Computed values

Nb (Im-3m), H-N pair (interstitial H and interstitial N), 108-site supercell, 4.08 Å apart, sharing 1 host neighbour, H beside 4 Nb, N beside 6 Nb / RPBE on rescaled r²SCAN geometries (remark: not checked against measurements; the interaction reaches far, so further shells and periodic images may matter) / binding energy of the complex (positive if association is favoured): 0.074 eV
cubic Cu (copper) (Fm-3m, cubic), substitutional-interstitial Co-C pair (Co on the Cu site), 108-site cell, d_pair = 1.77 Å, 4 host neighbors in common, CN(C–Cu) = 5 / DFT (r2SCAN) (remark: not checked against measurements; the functionals find different magnetic states; a lower filling of the d orbitals may be missing) / binding energy of the complex (positive if association is favoured): 0.554 eV
cubic Mo (molybdenum) (Im-3m, cubic), substitutional-interstitial Mg-N pair (Mg on the Mo site), 108-site cell, d_pair = 1.91 Å, 4 host neighbors in common, CN(N–Mo) = 5 / DFT (r2SCAN) (remark: not checked against measurements; the interaction reaches far, so further shells and periodic images may matter) / binding energy of the complex (positive if association is favoured): 0.715 eV
Cs adatom on free-standing 1H-WSe2 monolayer with a WSe_3 vacancy cut from the upper face, one W removed with three of its Se neighbours / rev-vdW-DF2 on r²SCAN+rVV10 geometries (remark: the same calculation in r2SCAN+rVV10 missed its lab check) / binding energy at the most stable site, relative to the free atom (positive = bound): 2.57 eV / energy of the lowest-energy site referenced to the adatom on the pristine sheet: -1.45 eV
hexagonal Ru (elemental ruthenium) (P63/mmc, hexagonal), Mn–Mn solute pair (both atoms on Ru lattice sites), 96-site supercell, 5.05 Å apart, on lattice sites 5.06 Å apart, sharing 1 host neighbour, antiparallel moments / RPBE on rescaled r²SCAN geometries (remark: the same calculation in r2SCAN missed its lab check on indium's pairs in Cu and Ag; the functionals find different magnetic states) / binding energy of the complex (positive if association is favoured): 0.026 eV
cubic NiAl (nickel monoaluminide) (Pm-3m, cubic), Si_Al–O_Ni pair with O off-center, CsCl-type structure, 108-site supercell / DFT (r2SCAN) (remark: not checked against measurements; may include binding to the vacancy beside O) / binding energy E_b in the most energetically favorable arrangement identified (positive values indicate attraction): 0.055 eV
Zr adatom on free-standing 1H-MoSe2 monolayer with a MoSe_3 vacancy cut from the upper face, one Mo removed with three of its Se neighbours / rev-vdW-DF2 on r²SCAN+rVV10 geometries (remark: the same calculation in r2SCAN+rVV10 missed its lab check) / binding energy at the most stable site, relative to the free atom (positive = bound): 8.24 eV / relative energy of the permeation transition state (reference: isolated atom): -6.95 eV / energy of the lowest-energy site referenced to the adatom on the pristine sheet: -5.66 eV / energy at the top of the pass-through path measured from the adatom state on the pristine monolayer: -4.38 eV
cubic RuAl (ruthenium monoaluminide) (Pm-3m, cubic), C-N interstitial pair, CsCl type structure, 108-site supercell, 3.61 Å apart, sharing 1 host neighbour, C beside 2 Al and 4 Ru, N beside 2 Al and 4 Ru / PBEsol on rescaled r²SCAN geometries (remark: not checked against measurements) / binding energy of the complex (positive if association is favoured): -0.060 eV
Sr adatom on free-standing 1H-WS2 monolayer with a WS_3 vacancy cut from the upper face, one W removed with three of its S neighbours / rev-vdW-DF2 on r²SCAN+rVV10 geometries (remark: the same calculation in r2SCAN+rVV10 missed its lab check) / binding energy at the most stable site, relative to the free atom (positive = bound): 3.71 eV / relative energy of the permeation transition state (reference: isolated atom): -1.73 eV / energy of the lowest-energy site referenced to the adatom on the pristine sheet: -2.85 eV / energy at the top of the pass-through path measured from the adatom state on the pristine monolayer: -0.87 eV
Sc adatom on a free-standing 1T-HfSe2 monolayer containing a single top-layer Se vacancy / r²SCAN+rVV10 (remark: this method missed its lab check; a site away from the opening is lower) / binding energy at the most stable site, relative to the free atom (positive = bound): 3.97 eV / most favorable site energy measured from bulk scandium: 0.23 eV / energy of the lowest-energy site referenced to the adatom on the pristine sheet: -0.02 eV
single Bi atom on free-standing monolayer 1H-MoTe2 with one Te of the top layer substituted by O / rev-vdW-DF2 on r²SCAN+rVV10 geometries (remark: the same calculation in r2SCAN+rVV10 missed its lab check) / binding energy at the most stable site, relative to the free atom (positive = bound): 0.63 eV / relative energy of the permeation transition state (reference: isolated atom): 2.27 eV / energy of the lowest-energy site referenced to the adatom on the pristine sheet: -0.18 eV / energy at the top of the pass-through path measured from the adatom state on the pristine monolayer: 2.72 eV
atomic carbon (one atom) on free-standing perfect graphene / rev-vdW-DF2 on r²SCAN+rVV10 geometries (remark: barely checked against measurements) / binding energy at the most stable site (relative to the free atom, positive if bound): 1.34 eV
one Sr atom on free-standing monolayer 1T-HfS2 with one S vacancy in the upper face / r²SCAN+rVV10 (remark: this method missed its lab check) / binding energy at the most stable site, relative to the free atom (positive = bound): 3.57 eV / most favorable site energy measured from bulk strontium: -1.60 eV / energy of the lowest-energy site referenced to the adatom on the pristine sheet: 0.10 eV
cubic Rh (elemental rhodium) (Fm-3m, cubic), Mn–Mn solute pair (both atoms on Rh lattice sites), spin-up/spin-down pair at r = 4.65 Å, sites 4.66 Å apart in the undistorted lattice, 2 matrix atoms neighbouring both, periodic cell of 108 sites / PBEsol on rescaled r²SCAN geometries (remark: the same calculation in r2SCAN missed its lab check on indium's pairs in Cu and Ag) / binding energy of the complex (positive if association is favoured): -0.006 eV
one Ta atom on suspended single-layer 1H-MoSe2 with two adjacent Se2 double vacancies, each an empty column / HSE06+rVV10 on r²SCAN+rVV10 geometries (remark: the same calculation in r2SCAN+rVV10 missed its lab check; at its deepest site the atom has taken the place of one Mo, which it pushed off) / binding energy at the most stable site, relative to the free atom (positive = bound): 7.88 eV / energy of the lowest-energy site referenced to the adatom on the pristine sheet: -5.48 eV
one N atom on freestanding graphene with a di-vacancy / rev-vdW-DF2 on r²SCAN+rVV10 geometries (remark: barely checked against measurements) / binding energy at the most stable site (relative to the free atom, positive if bound): 7.23 eV / formation energy at the deepest site with ½ N2 as reference: -2.11 eV / energy of the deepest site relative to adsorption on the pristine sheet: -6.44 eV